Simulation summary

Ca5OSe4 (I-4m2) / optB86b-vdW / calculated smallest direct gap 2.686 eV
HgSb2Te2Cl2 (C2/m, monoclinic) / DD-r²SCANH / calculated smallest direct gap 1.193 eV
ordered Cs0.8K0.2H (R-3m, rhombohedral) / DFT-PBEsol / calculated smallest direct gap 2.139 eV
Ag2CdGeTe2Se2 (C2, monoclinic), +1.5% biaxial (100) strain at constant perpendicular cell length / GW (G0W0@r²SCAN) / calculated smallest direct gap 0.502 eV
LuVO4 (lutetium orthovanadate) (P2/c, monoclinic) / DD-r²SCANH / calculated smallest direct gap 3.892 eV; vs measured: LuVO4 (I41/amd): band gap = 3.8 eV (single crystal)
ordered LuCl1.5I1.5 (P-6, hexagonal), lattice parameters set to La2Cl3I3 values / DFT-r2SCAN / calculated smallest direct gap 3.401 eV
ordered CsBr0.75I0.25 (Cmmm, orthorhombic) / LC-ωPBE / calculated smallest direct gap 9.945 eV / isotropic shear modulus μ (Hill approximation) 4.94 GPa / aggregate Young's modulus Y (VRH) 12.78 GPa / polycrystalline Poisson's ratio ν (Hill average) 0.295 / longitudinal wave velocity of the polycrystalline aggregate 2.167 km/s / transverse elastic wave velocity in the polycrystal 1.169 km/s
In4N2PAs (I-4, tetragonal), (001) biaxial strain, ε = +3% / DFT-HSE06 / calculated smallest direct gap 0.172 eV / strain energy per atom 11.82 meV/atom / average in-plane stress (σxx + σyy)/2 (tensile > 0) 2.960 GPa
LuGaO3 (R32, rhombohedral) / DFT-HSE06 / calculated smallest direct gap 5.045 eV / orientationally averaged effective hole mass (harmonic average) 1.787 m₀
ordered AlP0.75As0.25 (P3m1, trigonal) / M06 / calculated smallest direct gap 3.379 eV
Ba2ZnO2Cl2 (C2/m) / DFT-PBEsol / calculated smallest direct gap 4.255 eV
CdHgSSe (P3m1, trigonal) / DFT-HSE06 / calculated smallest direct gap 0.502 eV / orientationally averaged effective hole mass (harmonic average) 0.191 m₀
ordered In0.4Al0.6Sb (I-4m2, tetragonal), under an applied pressure of 1 GPa / DFT-HSE06 / calculated smallest direct gap 1.507 eV
TiF2Cl2 (P2/c), at 4.5 GPa / HSE12 / calculated smallest direct gap 4.350 eV
SrZnOTe (P63mc), +0.75% biaxial strain in the (10-10) plane / DFT-HSE06 / calculated smallest direct gap 2.797 eV
In2GaAlP4 (Pm) / GW (G0W0@HSE06) / calculated smallest direct gap 2.090 eV
Si3GeSn2 (P3m1, trigonal), -2.25% biaxial (0001) strain at constant perpendicular cell length / DFT-PBEsol (remark: doubtful: the gap is so narrow that the bands may be crossed or inverted) / calculated smallest direct gap 0.030 eV
ordered Si0.5Ge0.5 (R-3m, rhombohedral), +1.5% biaxial (0001) strain at constant perpendicular cell length / B1WC / calculated smallest direct gap 1.044 eV
4H-SiC (P63mc), +2.4% uniaxial strain along [11-20] / DFT-r2SCAN / calculated smallest direct gap 3.745 eV; vs measured: unstrained SiC (cubic, F-43m): smallest direct gap = 6.0 eV (300 K)
Au2WS4 (I-42m, tetragonal) / SG4 / calculated smallest direct gap 1.248 eV
CdGeTeO6 (P312, trigonal) / WC / calculated smallest direct gap 2.398 eV
4H-zinc sulphide (P6_3mc, hexagonal), +1% strain applied along the [11-20] axis / HSE12 / calculated smallest direct gap 3.754 eV; vs measured: unstrained ZnS (4H, P63mc): band gap = 3.85 eV
InGaAl2O6 (R-3, rhombohedral), +1% [0001] uniaxial strain, lateral dimensions fixed / DFT-PBEsol / calculated smallest direct gap 3.312 eV
Ra2ZnTeO6 (Fm-3m, cubic) / HISS / calculated smallest direct gap 3.642 eV / isotropic shear modulus μ (Hill approximation) 41.11 GPa / aggregate Young's modulus Y (VRH) 111.8 GPa / elastic modulus C11 145.0 GPa / elastic modulus C12 127.8 GPa / elastic modulus C44 99.46 GPa
CdMg3S2Te2 (Pm) / rVV10 / calculated smallest direct gap 0.802 eV
K2AcScSe4 (P2/m, monoclinic) / DFT (LDA) / calculated smallest direct gap 1.576 eV
Ba2AlTaO6 (barium aluminum tantalate) (Fm-3m, cubic), +1.5% strain applied along the [001] axis / DFT-HSE06 / calculated smallest direct gap 4.713 eV
Zr3N4 (R-3m) / TASK / calculated smallest direct gap 1.842 eV; vs measured: Zr3N4 (cubic (c-Zr3N4), I-43d): band gap = 1.6 eV
Ga2TaNbO8 (P2) / DFT-HSE06 / calculated smallest direct gap 5.073 eV / isotropic shear modulus μ (Hill approximation) 89.88 GPa / aggregate Young's modulus Y (VRH) 237.4 GPa / polycrystalline Poisson's ratio ν (Hill average) 0.321 / longitudinal wave velocity of the polycrystalline aggregate 6.935 km/s / transverse elastic wave velocity in the polycrystal 3.562 km/s
ordered K2S0.5Se0.5 (R-3m, rhombohedral) / EV93 / calculated smallest direct gap 2.973 eV
CN2OS2 (P2_12_12_1, orthorhombic), under an applied pressure of 4 GPa / GW (G0W0@PBEsol) / calculated smallest direct gap 4.048 eV
CsNbO3 (P4mm), on the lattice of TlNbO3 / DFT-HSE06 / calculated smallest direct gap 4.152 eV